Calculated properties

compound & space group & method & elastic constant C33 [GPa] & elastic constant C44 [GPa] & elastic constant C66 [GPa] & experiment \\
\hline
EuB6 & #221 & rev-vdW-DF2 & 445 & 64.7 & 64.7 & C44 = 60 GPa (single crystal, 200 K, ultrasonic) \\